gas-phase ligand exchange PtH2(MeCp)(CH3) + BH3 → PtH3(MeCp) + BH2CH3 / transition-state theory with Eckart tunneling on ωB97M-V//ωB97X-D3(BJ) (remark: not checked against measurements) / log10 of the fraction of collisions leading to reaction at 100 °C (high-pressure limit): -14.1 / log10 of the fraction of collisions leading to reaction at 200 °C (high-pressure limit): -12.0 / log10 of the fraction of collisions leading to reaction at 300 °C (high-pressure limit): -10.6 / log10 of the fraction of collisions leading to reaction at 400 °C (high-pressure limit): -9.7